Simulation summary

According to r2SCAN+SOC, SbOF3 [#74] has a valence spin splitting of 0.00 meV, a valence spin splitting coefficient α of 0.00 eV Å, a conduction spin splitting of 0.00 meV and a conduction spin splitting coefficient α of 0.00 eV Å.
At the r2SCAN meta-GGA level, Al7ZnBa2 [#115] shows a bulk modulus of 54 GPa.